First-principles data

Sr4As2Se (space group Fd-3m) / r2SCAN+rVV10 / splitting of the top two valence bands: 0.00 eV